DFT results

compound, symmetry, case, theory, remark, result
"O-deficient, Ca-doped monoclinic HfO2 (P21/c), 3.12% of cation sites holding Ca and 1.56% of O sites empty for charge neutrality", -, "on a (001) polar-phase template at -3% epitaxial strain, in its own energetically favored orientation, one Hf31CaO63 quasirandom configuration", LDA, not checked against measurements, shortest pseudocubic lattice parameter 4.831 Å; bpc (apc ≤ bpc ≤ cpc) 5.030 Å; long-axis lattice parameter of the pseudocubic cell 5.347 Å
gas-phase reaction Zr(NMe2)3(NEtMe) → Zr(NMe2)3 + NEtMe, -, -, PBE0-D3(BJ), -, "Zr-N bond distance to the departing ligand in the reactant complex 2.048 Å; total Wiberg-Mayer bond index to the leaving ligand 0.95; relaxed force constant of the cleaved bond, before cleavage 270 N/m; q_Bader(LG), reactant (LG = leaving group) -0.59 e; vertical electronic dissociation energy (unrelaxed fragments) 398 kJ/mol"
monolayer GaSe-type AlS on a polar monolayer of α-In2Se3, -, "2×2 on √3×√3 cells, rotated by 30°, the polar layer strained to fit, as the polar layer's dipole switches from away from GaSe-type AlS to toward it", optB86b-vdW, not checked against measurements, (E_final − E_initial)/A 0.51 meV Å⁻²; change in the electrostatic potential jump across the slab (upper minus lower vacuum) 2.213 V; change in the conduction band offset (GaSe-type AlS's edge minus the polar layer's) -1.056 eV; change in the mean electrostatic potential at GaSe-type AlS's atoms relative to the polar layer's 1.075 V
"unsupported w-AlN(0001) film (P6_3mc, 4 cation layers)", -, "2×2 slab, positive and negative faces covered with OH⁻ and H⁺, respectively, at 3 per 33 Å² each", PBEsol on r²SCAN+rVV10 geometries, not checked against measurements, "E_surf (mean of both faces, relative to the crystal and free H2O at 0 K) -0.1 J m⁻²; energy relative to bulk wurtzite (P63mc) and isolated H2O at 0 K -35.8 meV per cation"
"CO adsorbed on the hydroxylated (0001) surface of α-Al2O3, with 15.3 bridging OH groups per nm²", -, "not dissociated, surface concentration 0.73E14 cm-2", ωB97M-V//r²SCAN+rVV10, not checked against measurements, ΔE_ads (negative means binding) -0.21 eV
gaseous SrCp, -, name: (cyclopentadienyl)strontium, B2GP-PLYP-D3(BJ)//ωB97X-D3(BJ), not checked against measurements, vertical IE 4.94 eV; adiabatic ionization energy 4.89 eV; vertical EA 0.66 eV; EA_ad 0.75 eV; vertical detachment energy of the anion 0.76 eV
gaseous RuBr(CO)4, -, name: bromotetracarbonylruthenium, ωB97X-D3(BJ), -, distance between the ruthenium and bromine atoms 2.494 Å; minimum center–ligand bond length r(Ru–C) 1.904 Å; maximum Ru–C distance (central atom to ligand) 1.967 Å; smallest angle between Ru–Br and Ru–C bonds at the same Ru atom 85 degrees; ∠(Br–Ru–C)_max 163 degrees; smallest C–Ru–C bond angle 93 degrees
the gas-phase dissociative electron attachment e⁻ + ReO2Me → Re(O)Me + O⁻, -, -, r²SCAN-D4//ωB97X-D3(BJ), not checked against measurements, 0 K thermochemical limit for the reaction 5.62 eV
gas-phase EI fragmentation pathway GeH2I2 + e⁻ → GeH2I + I⁺ + 2e⁻, -, -, B2GP-PLYP-D3(BJ)//ωB97X-D3(BJ), not checked against measurements, 0 K thermochemical limit for the reaction 13.00 eV
aqueous Sn-O scission with F⁻ as the etching species (Sn(OH)3-OSn(OH)3 cluster for SnO2), -, "microsolvated by 3 extra waters, 1 mol/L etchant, metal binds the entering ligand first", ωB97M-V/C-PCM//B3LYP-D4, "this method missed its lab check; another path, with a much lower barrier, may be taken instead; the metal has fewer neighbors than in many solids, so may react far more easily than its film; the metal may hold too few waters; ωB97M-V's barriers on metals are below measured ones; forms with a further bridge, which can be much lower, were left out", Gibbs free energy barrier at 25 °C (largest rise from the reactants or any preceding minimum) 42.6 kJ/mol; log10 of the pseudo-first-order Eyring rate constant per bond in s⁻¹ at 25 °C and 1 mol/L etchant 5.3
the reaction Rh(Me-amd)(CO)2(g) + 4 H2O(g) → Rh(s) + 2 CO2(g) + 2 HCN(g) + 2 CO(g) + 15/2 H2(g), -, "Me-amd: N,N'-dimethylacetamidinate", ωB97M-V with measured sublimation enthalpies, this method missed its lab check, ΔH(298 K) of reaction 4.58 eV
Li interstitial in a-Al3O3N, -, "charge: +1, configurational average over supercells", r²SCAN+rVV10 on r²SCAN geometries, not checked against measurements; a learned potential made the glass, barrier for 10 Å migration out of its deepest site 2.18 eV
the reaction cyclo[CH(SiI2)CHCHCHCH]* → cyclo[CH(SiI)CHCHCHCH]* + I* on Co/Si-terminated CoSi(100), -, -, r²SCAN+rVV10//rev-vdW-DF2, the same calculation in rev-vdW-DF2 missed its lab check; a bond is so stretched that an adsorbate may be little more than its pieces; the slab's lower magnetic state isn't used, "ETS − EIS, with the adsorbed reactant as initial state 0.46 eV"
Si, "Fd-3m, No. 227", "Si PKA, PKA bonded to 4 Si, 144-atom supercell, T = 0 K, recoil about 3° off [211] and 22° from the direction to a bonded neighbor, impact parameter 0.9 Å with the Si atom 2.2 Å ahead, single trajectory at a PKA energy of 15.7 eV", r²SCAN molecular dynamics, -, PKA displacement magnitude Δr(t = 37.19 fs) 1.80 Å; PKA displacement magnitude Δr(t = 55.62 fs) 2.22 Å; PKA displacement magnitude Δr(t = 83.08 fs) 2.68 Å
defect complex V_O + 2 H near the heterointerface of an amorphous Al2O3 film on amorphous InGaZnO4, -, 6.6 angstroms inside the InGaZnO4 (amorphous) from interface 2, TASK, one site in one model; shallow levels aren't counted; the passivant doesn't stay bonded at the defect; a nearby site is lower; a lower state of another sort isn't counted; includes a wider rearrangement of the stack, preferred charge state for a Fermi level at the valence band top of amorphous InGaZnO4 4 e; most stable charge state when EF lies at the CBM of a-InGaZnO4 2 e
gaseous SiHCl2Br⁻, -, "doublet, anion of: bromodichlorosilane", ωB97X-D3(BJ), -, ZPE correction 0.324 eV; lowest harmonic vibrational frequency 92 cm^-1; harmonic wavenumber of the highest-frequency mode 2192 cm^-1